Q: What does HSE06 give for tetragonal ordered Cd0.5Zn0.5Te (space group P-4m2)?
A: The calculated minimum direct band gap is 1.82 eV, the calculated SOC-corrected band gap is 1.52 eV and the calculated direct gap E_g,dir with spin-orbit coupling included is 1.52 eV.